formula; symmetry; system; method; remark; result
monoclinic As5 In6 N1; No. 8; neutral H interstitial, 36 atoms per supercell, pure elements as reference; LDA; doubtful: it includes the strain energy of another functional's geometry; formation energy E_f -0.29 eV
rhombohedral Fe3 Ru3 V2; No. 160; Ti incorporated on the vanadium sublattice (14-fold site), 1 in every 8 substituted; optPBE-vdW; doubtful: it includes the strain energy of another functional's geometry; energy of substitution -0.60 eV
cubic Nb1 Ti1 V4; No. 216; -; r2SCAN+SOC; -; D(E) averaged from about 0.4 eV below to about 0.4 eV above E_F 1.661 states/eV per atom
trigonal Al3 Cu3 Ir2; No. 156; -; r2SCAN; -; "cell length a 4.161 angstrom; c-axis length 7.620 angstrom"